DFT results

compound & symmetry & system & functional & result \\
\hline
orthorhombic MgAl3B8 & Pmmm & ε_biax = +1.2% in the (001) plane & DFT-PBE & density of states within about 0.4 eV of the Fermi level 0.112 states/eV per atom; energy relative to the unstrained cell 3.559 meV/atom; mean in-plane stress, positive in tension 5.399 GPa \\
trigonal Cd4Hg2SSe5 & P3m1 & uniaxial strain ε = -1% along [0001] & DFT-r2SCAN & energy relative to the unstrained cell 0.588 meV/atom; uniaxial stress, positive in tension -0.587 GPa \\
monoclinic Mg2SnGeN4 & Pc & ε_biax = +1% in the (001) plane & DFT-PBEsol & electron effective mass 0.20 electron masses \\
monoclinic GaAlSb2 & Cm & - & DFT (LDA) & electron effective mass 0.07 electron masses \\